First-principles data

Q: What does HSE06 ΔSCF on r²SCAN+rVV10 geometries give for a surface Zn atom (bonded to 3 S, and to Br of the adsorbate; 2.0 Å below the adsorbate-free surface's top heavy atom) beside reacted HBr (split into Br (on Zn) and H (on S)) on zinc-blende ZnS(110) with 1 H₂S per top Zn (⅓ dissociated into SH and H) (coverage 0.82 per nm²) (remark: its lab check passed, but had no case like this; the surface is metastable, as it has a lower form; its calibration, in a metal, may not carry over; other products may be lower)?
A: The Zn 2p3/2 core-level binding energy (CLBE, from the surface's pre-adsorption vacuum level, aligned to one measured peak) is 1026.49 eV.

Q: What does r²SCAN ΔSCF on r²SCAN+rVV10 geometries give for a surface Zn atom (bonded to H and 3 O; 1.4 Å below the adsorbate-free surface's top heavy atom) beside reacted B2H6 (rearranged) on hydroxylated wurtzite ZnO(0001), with 5.6 bridging OH per nm² (coverage 0.92 per nm²) (remark: its lab check passed, but had no case like this; the slab has an unscreened polarization field; the slab's own field lowers the top's lines by roughly 0.2 eV against the substrate's; its calibration, in a metal, may not carry over; other products may be lower)?
A: The Zn 2p3/2 core-level binding energy (CLBE, from the surface's pre-adsorption vacuum level, aligned to one measured peak) is 1024.48 eV.

Q: What does r²SCAN ΔSCF on r²SCAN+rVV10 geometries give for a Zn atom (bonded to 2 C, and to 2 N of the surface) of intact adsorbed ZnEt2 on adsorbate-free β-Si₃N₄(101̄0) (coverage 0.76 per nm²) (remark: its lab check passed, but had no case like this; its calibration, in a metal, may not carry over; at best metastable, as a reacted form is lower)?
A: The Zn 2p3/2 core-level binding energy (CLBE, from the surface's pre-adsorption vacuum level, aligned to one measured peak) is 1025.68 eV.